Simulation summary

r²SCAN gives tetragonal VRh6Sb (P4/mmm) an E_form of -0.36 eV per atom. r²SCAN+rVV10 gives tetragonal C8H24Ge4MnN2S10 (I-4) a mean atoms-in-molecules (AIM) basin volume for N of 7.2 Å3, a mean atoms-in-molecules (AIM) basin volume for H of 5.9 Å3, a mean atoms-in-molecules (AIM) basin volume for Mn of 15.0 Å3, a mean atoms-in-molecules (AIM) basin volume for Ge of 13.0 Å3, a mean atoms-in-molecules (AIM) basin volume for C of 8.8 Å3 and a mean atoms-in-molecules (AIM) basin volume for S of 33.3 Å3. r²SCAN+rVV10 predicts that tetragonal Rb2InBr5 (I4mm) has a centroid of the occupied Br 4p PDOS (E_VBM = 0) of -1.30 eV. r²SCAN+rVV10 predicts that trigonal CsCaDyCl6 (P312) (remark: 4f levels left out) has an energy above the convex hull of 41 meV/atom and a crystal density of 2.88 g/cc.